DFT results

We ran B2GP-PLYP-D3(BJ)//ωB97X-D3(BJ) on the gas-phase dissociative electron attachment e⁻ + FeBr → Fe⁻ + Br (remark: not checked against measurements; includes a large, rough spin-orbit shift; a ground state's spin is unsure) and found that its 0 K thermochemical limit for the reaction is 2.74 eV. We ran B2GP-PLYP-D3(BJ)//ωB97X-D3(BJ) on the gas-phase dissociative electron attachment e⁻ + NiF(acac) → Ni(acac)⁻ + F (acac: acetylacetonato) (remark: not checked against measurements) and found that its 0 K thermochemical limit for the reaction is 3.92 eV. We ran r2SCAN-D4//ωB97X-D3(BJ) on the TeOCl⁺ + O + 2e⁻ channel in electron ionization of gaseous TeO<sub>2</sub>Cl (remark: not checked against measurements) and found that its 0 K thermochemical limit for the reaction is 11.72 eV. When the gas-phase dissociative ionization e⁻ + SiMe2(OMe) → SiMe2⁺ + OCH3 + 2 e⁻ is calculated with ωB97M-V//ωB97X-D3(BJ) (remark: not checked against measurements), the 0 K thermochemical limit for the reaction is 11.33 eV. We ran B2GP-PLYP-D3(BJ)//ωB97X-D3(BJ) on the gas-phase dissociative electron attachment e⁻ + PO(OMe) → PO + OCH3⁻ (remark: not checked against measurements) and found that its 0 K thermochemical limit for the reaction is 2.77 eV. When the gas-phase dissociative electron attachment e⁻ + Co(CO)2(NO) → Co(CO)2 + NO⁻ is calculated with r2SCAN-D4//ωB97X-D3(BJ) (remark: not checked against measurements; the double hybrid and the other functionals disagree), the 0 K thermochemical limit for the reaction is 2.14 eV. We ran PBE0-D3(BJ)//ωB97X-D3(BJ) on the gas-phase dissociative ionization e⁻ + Sn(tBu)(NMe2)2 → Sn(NMe2)2⁺ + tBu + 2 e⁻ (remark: not checked against measurements) and found that its 0 K thermochemical limit for the reaction is 7.50 eV. When the gas-phase dissociative electron attachment e⁻ + α-terpinene → C10H15⁻ (SMILES C[C](C)C1=CC=C(C)CC1) + H (parent molecule: 1-isopropyl-4-methyl-1,3-cyclohexadiene) is calculated with ωB97M-V//ωB97X-D3(BJ) (remark: not checked against measurements), the 0 K thermochemical limit for the reaction is 2.77 eV. We ran r2SCAN-D4//ωB97X-D3(BJ) on SiClI<sub>2</sub>⁻ formation by electron attachment to gas-phase SiClBrI<sub>2</sub> with loss of a neutral bromine atom (remark: not checked against measurements) and found that its 0 K thermochemical limit for the reaction is 0.61 eV. When the gas-phase dissociative electron attachment e⁻ + TeMe(SMe) → Te(SMe) + CH3⁻ is calculated with r2SCAN-D4//ωB97X-D3(BJ) (remark: not checked against measurements), the 0 K thermochemical limit for the reaction is 2.02 eV. We ran r2SCAN-D4//ωB97X-D3(BJ) on the gas-phase dissociative ionization e⁻ + Sb(NMe2)2 → Sb(NMe2) + NMe2⁺ + 2 e⁻ (remark: not checked against measurements; a ground state's spin is unsure; the ion is taken intact, though it has a lower isomer) and found that its 0 K thermochemical limit for the reaction is 10.51 eV. When the gas-phase dissociative ionization e⁻ + ZnCl(StBu) → Zn(StBu)⁺ + Cl + 2 e⁻ is calculated with PBE0-D3(BJ)//ωB97X-D3(BJ) (remark: not checked against measurements), the 0 K thermochemical limit for the reaction is 11.94 eV. When the CFCl⁺ + H + 2e⁻ channel in electron ionization of gaseous CHFCl is calculated with PBE0-D3(BJ)//ωB97X-D3(BJ) (remark: not checked against measurements), the 0 K thermochemical limit for the reaction is 13.28 eV. We ran r2SCAN-D4//ωB97X-D3(BJ) on the gas-phase reaction e + MoO(NH<sub>2</sub>) → Mo(NH<sub>2</sub>) + O⁺ + 2e (remark: not checked against measurements; a structure keeps a stray imaginary mode) and found that its 0 K thermochemical limit for the reaction is 20.32 eV. When the gas-phase ion-pair formation e⁻ + IrCp(CO)2 → Ir(CO)2⁻ + Cp⁺ + e⁻ is calculated with ωB97M-V//ωB97X-D3(BJ) (remark: not checked against measurements; far from the other functionals), the 0 K thermochemical limit for the reaction is 10.71 eV. We ran r2SCAN-D4//ωB97X-D3(BJ) on the formation of the TaH⁺/Cl⁻ ion pair in electron collisions with free TaHCl molecules (remark: not checked against measurements; a ground state's spin is unsure) and found that its 0 K thermochemical limit for the reaction is 8.63 eV. We ran CCSD(T)//ωB97X-D3(BJ) on the gas-phase dissociative ionization e⁻ + SeH(iPr) → SeH⁺ + iPr + 2 e⁻ (remark: not checked against measurements) and found that its 0 K thermochemical limit for the reaction is 12.34 eV. When the gas-phase dissociative ionization e⁻ + MgCl(NEt2) → Mg(NEt2)⁺ (rearranged) + Cl + 2 e⁻ is calculated with B2GP-PLYP-D3(BJ)//ωB97X-D3(BJ) (remark: not checked against measurements), the 0 K thermochemical limit for the reaction is 11.44 eV. We ran CCSD(T)//ωB97X-D3(BJ) on electron ionization of gaseous CH<sub>2</sub>FCF<sub>3</sub> with neutral loss of CF<sub>3</sub> to leave CH<sub>2</sub>F⁺ and 2 free electrons (parent molecule: 1,1,1,2-tetrafluoroethane) and found that its 0 K thermochemical limit for the reaction is 13.17 eV. When the gas-phase dissociative electron attachment e⁻ + SnMeCl3 → SnCl3⁻ + CH3 is calculated with PBE0-D3(BJ)//ωB97X-D3(BJ) (remark: not checked against measurements), the 0 K thermochemical limit for the reaction is -1.19 eV. We ran r2SCAN-D4//ωB97X-D3(BJ) on the formation of the HfF<sub>2</sub>Cl⁺/F⁻ ion pair in electron collisions with free HfF<sub>3</sub>Cl molecules (remark: not checked against measurements) and found that its 0 K thermochemical limit for the reaction is 11.57 eV. When the gas-phase reaction e + ZnCl(NSi<sub>2</sub>H<sub>6</sub>) → Zn(NSi<sub>2</sub>H<sub>6</sub>) + Cl⁺ + 2e is calculated with CCSD(T)//ωB97X-D3(BJ) (remark: not checked against measurements), the 0 K thermochemical limit for the reaction is 17.48 eV. We ran B2GP-PLYP-D3(BJ)//ωB97X-D3(BJ) on the gas-phase dissociative electron attachment e⁻ + InCl2(SMe) → InCl2⁻ + SMe (remark: not checked against measurements) and found that its 0 K thermochemical limit for the reaction is -0.56 eV. We ran ωB97M-V//ωB97X-D3(BJ) on dissociative electron attachment to gas-phase MoHCl<sub>3</sub> yielding Cl⁻ and MoHCl<sub>2</sub> (remark: not checked against measurements) and found that its 0 K thermochemical limit for the reaction is 0.23 eV. We ran PBE0-D3(BJ)//ωB97X-D3(BJ) on the gas-phase dissociative electron attachment e⁻ + BrF → Br + F⁻ (remark: not checked against measurements) and found that its 0 K thermochemical limit for the reaction is -0.76 eV. We ran CCSD(T)//ωB97X-D3(BJ) on the gas-phase dissociative ionization e⁻ + TeH(OSiMe3) → Te(OSiMe3)⁺ + H + 2 e⁻ (remark: not checked against measurements) and found that its 0 K thermochemical limit for the reaction is 10.51 eV. We ran B2GP-PLYP-D3(BJ)//ωB97X-D3(BJ) on the gas-phase dissociative electron attachment e⁻ + AlMe2(OSiMe3) → AlMe(OSiMe3)⁻ + CH3 (remark: not checked against measurements) and found that its 0 K thermochemical limit for the reaction is 2.39 eV. When the gas-phase dissociative electron attachment e⁻ + Se(NEtMe)(OH) → Se(NEtMe) + OH⁻ is calculated with B2GP-PLYP-D3(BJ)//ωB97X-D3(BJ) (remark: not checked against measurements), the 0 K thermochemical limit for the reaction is 0.77 eV. We ran PBE0-D3(BJ)//ωB97X-D3(BJ) on dissociative electron attachment to gas-phase SiCl<sub>2</sub>Br<sub>2</sub> yielding Br⁻ and SiCl<sub>2</sub>Br (remark: not checked against measurements) and found that its 0 K thermochemical limit for the reaction is 0.52 eV. When the formation of the SOF<sub>2</sub>⁺/O⁻ ion pair in electron collisions with free SO<sub>2</sub>F<sub>2</sub> molecules is calculated with B2GP-PLYP-D3(BJ)//ωB97X-D3(BJ) (remark: not checked against measurements), the 0 K thermochemical limit for the reaction is 14.90 eV. We ran ωB97M-V//ωB97X-D3(BJ) on the gas-phase dissociative ionization e⁻ + CrOF4 → CrF4⁺ + O + 2 e⁻ (remark: not checked against measurements; the double hybrid and the other functionals disagree) and found that its 0 K thermochemical limit for the reaction is 13.29 eV. When the gas-phase ion-pair formation e⁻ + WO(OMe) → W(OMe)⁺ + O⁻ + e⁻ is calculated with B2GP-PLYP-D3(BJ)//ωB97X-D3(BJ) (remark: not checked against measurements), the 0 K thermochemical limit for the reaction is 13.46 eV.